First-principles data

At the r2SCAN level, orthorhombic In2AuNi2Sn [Cmmm] shows a formation energy per atom of -0.17 eV/atom.
According to PBEsol, Hg2Zn5Se7 [I-4m2] has a K0 of 61 GPa.
At the PET-OMat-S (machine-learned potential) level, rhombohedral Al2Ga5P3Sb4 [R3m] shows a formation energy per atom of -0.22 eV/atom.
At the PET-MAD-S 1.6 (machine-learned potential) level, monoclinic PdNiPt2Zr4 [Pm] (+1.6% biaxial strain in the (001) plane) shows an atomic volume of 18.7 Å³ per atom.
According to SOGGA, tetragonal Au2Ti [I4/mmm] (-0.75% biaxial strain in the (110) plane) has a net spin moment of 0.08 μ_B/atom.
At the PBEsol level, rhombohedral SbAlO3 [R3m] shows a formation energy per atom of -2.19 eV/atom.
According to optPBE-vdW, tetragonal AuV [P4/mmm] (remark: not the ground state; doubtful) has a K0 of 171 GPa.
At the evGW0@r²SCAN level, monoclinic SnGa2Sc2O8 [C2/m] shows a calculated band-gap energy of 5.33 eV.
At the rev-vdW-DF2 level, YOI [R-3m] shows a K0 of 39 GPa.
According to PBEsol, tetragonal Al4InAs4Sb [I-4m2] has an optical transition energy (median) of 3.866 eV.
According to r2SCAN, orthorhombic Co4LaSi [Cmmm] has a near-Fermi-level density of states (DOS, window half-width ≈ 0.2 eV) of 1.041 states/eV per atom, a spin polarisation of the electronic states near the Fermi level of -49.81 % and a highest spin magnetic moment among all atomic sites of 1.369 μ_B.
According to HSE06, trigonal AgLi2F3 [P-3m1] (at 6 GPa) has a calculated minimum direct band gap of 4.429 eV, a directionally averaged hole effective mass (harmonic mean) of 2.480 m₀ and an optical transition energy (median) of 13.83 eV.